{"compound": "tetragonal ScTiAg4Al2", "space_group": "P4/mmm, No. 123", "method": "r²SCAN", "E_f [eV per atom]": -0.21}
{"compound": "tetragonal Fr2NbSeI5", "space_group": "I4mm, No. 107", "method": "PBEsol", "E_f [eV per atom]": -1.12}
{"compound": "trigonal In5AlN3As3", "space_group": "P3m1, No. 156", "method": "HSE06", "E_f [eV per atom]": 0.03}
{"compound": "monoclinic Zn7Se2Te5", "space_group": "C2/m, No. 12", "method": "HSE06", "remark": "doubtful: it includes the strain energy of another functional's geometry", "E_f [eV per atom]": -0.37}